Calculated properties

Calculations on the reaction Ru(cymene)(tmm)(g) + 2 (CH3)3CNH2(g) → Ru(s) + 10 C2H4(g) + 2 HCN(g) (cymene: p-cymene, tmm: trimethylenemethane) with CCSD(T) with measured sublimation enthalpies yield a reaction enthalpy at 298 K of 9.02 eV.

Calculations on the overall reaction Mo(PF$_{3}$)$_{6}$(g) + 18 HCHO(g) → Mo(s) + 18 CO(g) + 6 PH$_{3}$(g) + 18 HF(g) with ωB97M(2) with measured sublimation enthalpies (remark: the same calculation in ωB97M-V missed its lab check) yield a reaction enthalpy at 298 K of 11.45 eV.